Computed values

K2Pt(CN)4Br2 (P21/c) by r2SCAN => stiffness coefficient c46 -0.4 GPa
Nb2W2Mo3 (#12) by r2SCAN => stiffness coefficient c44 93.4 GPa, stiffness coefficient c55 113 GPa, stiffness coefficient c66 92.4 GPa, stiffness coefficient c15 -25.1 GPa, stiffness coefficient c25 0.6 GPa, stiffness coefficient c35 25.2 GPa
CaZn3Ge2 (#12) by r2SCAN => stiffness coefficient c46 -2.3 GPa
Ba2Zn2As2O (#194) by r2SCAN => stiffness coefficient c11 110 GPa, stiffness coefficient c12 49.0 GPa, stiffness coefficient c13 30.7 GPa, stiffness coefficient c33 96.0 GPa, stiffness coefficient c44 43.8 GPa
In (P63/mmc) by r2SCAN => stiffness coefficient c11 49.6 GPa, stiffness coefficient c12 42.9 GPa, stiffness coefficient c13 35.6 GPa, stiffness coefficient c33 50.2 GPa, stiffness coefficient c44 2.8 GPa
Ti5Co6Al (Immm) by r2SCAN => stiffness coefficient c44 106 GPa, stiffness coefficient c55 94.5 GPa, stiffness coefficient c66 106 GPa
NaO2 (#58) by r2SCAN => stiffness coefficient c11 61.5 GPa, stiffness coefficient c12 38.3 GPa, stiffness coefficient c13 23.5 GPa, stiffness coefficient c22 80.1 GPa, stiffness coefficient c23 19.6 GPa, stiffness coefficient c33 40.6 GPa
Pd3Cu4Au2 (#12) by r2SCAN => stiffness coefficient c11 228 GPa, stiffness coefficient c12 154 GPa, stiffness coefficient c13 117 GPa, stiffness coefficient c22 221 GPa, stiffness coefficient c23 138 GPa, stiffness coefficient c33 256 GPa
Ba3AlN3 (P63/m) by r2SCAN => stiffness coefficient c11 45.4 GPa, stiffness coefficient c12 12.8 GPa, stiffness coefficient c13 39.2 GPa, stiffness coefficient c33 89.0 GPa, stiffness coefficient c44 23.3 GPa
Gd2O3 (#167) by r2SCAN => stiffness coefficient c11 254 GPa, stiffness coefficient c12 132 GPa, stiffness coefficient c13 90.3 GPa, stiffness coefficient c33 158 GPa, stiffness coefficient c44 58.8 GPa, stiffness coefficient c14 7.1 GPa
Rh2HfSn (Fm-3m) by r2SCAN (remark: elastically unstable) => stiffness coefficient c11 175 GPa, stiffness coefficient c12 207 GPa, stiffness coefficient c44 76.5 GPa
Zr3NbIn2 (Cmmm) by r2SCAN => stiffness coefficient c44 59.9 GPa, stiffness coefficient c55 64.4 GPa, stiffness coefficient c66 12.6 GPa
LaCuHf2N4 (#63) by r2SCAN => stiffness coefficient c11 435 GPa, stiffness coefficient c12 106 GPa, stiffness coefficient c13 94.0 GPa, stiffness coefficient c22 414 GPa, stiffness coefficient c23 117 GPa, stiffness coefficient c33 362 GPa
BaInBi2 (#15) by r2SCAN+rVV10 => stiffness coefficient c46 3.6 GPa
La2Ru2Ir3B4 (Fmmm) by r2SCAN => stiffness coefficient c11 391 GPa, stiffness coefficient c12 121 GPa, stiffness coefficient c13 119 GPa, stiffness coefficient c22 309 GPa, stiffness coefficient c23 157 GPa, stiffness coefficient c33 358 GPa
Y2Ti4O11 (#15) by r2SCAN => stiffness coefficient c44 79.2 GPa, stiffness coefficient c55 76.2 GPa, stiffness coefficient c66 60.2 GPa, stiffness coefficient c15 25.1 GPa, stiffness coefficient c25 -3.9 GPa, stiffness coefficient c35 3.9 GPa